Simulation summary

Compound, Symmetry, Theory, Mass density [g/cm³], Average distance from each atom to its closest neighbor [Å], Lattice parameter a [Å], Lattice parameter c [Å], Mean bond length between the Zr site and its 6 nearest neighbours [Å]
Mo3N4Zr, No. 164, GGA-PBEsol, 8.802, 2.168, 2.877, 11.46, 2.287